Calculated properties

compound; symmetry; case; method; bulk modulus [GPa]; lab value
NaCl-type BaS; -; -; DFT-PBE; 42; bulk modulus 55.6 GPa
Ti2CAs; R-3m; -; MACE-MPA-0 (machine-learned potential); 166; -
Heusler ZrNi2Ga; Fm-3m; -; DFT (LDA); 186; -
Al2SbAs; P-4m2; -; DFT-PBE; 57; -
Ru3Cu; P-6m2, #187; -; PET-OMAD-S (machine-learned potential); 257; -
TiSiC2; P3m1, #156; +1.5% strain applied along the [11-20] axis; DFT-PBEsol; 172; -
hcp Y; P63/mmc; -; DFT-PBEsol; 43; bulk modulus 40.7 GPa
TiCoCu2; P4mm; -; PET-OMat-S (machine-learned potential); 148; -
Mo3Al; Pm-3m, #221; -; PET-OMat-S (machine-learned potential); 204; -
TaSi3C4; P3m1, #156; -; PET-OMAD-S (machine-learned potential); 207; -
BGaP2; P-4m2, #115; -; DFT-PBEsol; 117; -
MoGeSi; I4mm, #107; -; DFT-PBEsol; 198; -
ordered Mg0.75Cd0.25Te; Cm, #8; -; PET-OMAD-S (machine-learned potential); 37; -
BaPd2P2; I4/mmm, #139; -; DFT (LDA); 114; -
GaAl2Sb2As; I-4m2, #119; -; PET-OMAD-S (machine-learned potential); 54; -
ordered Cs0.5Rb0.5Cl; P4/mmm, #123; -; DFT-PBEsol; 16; -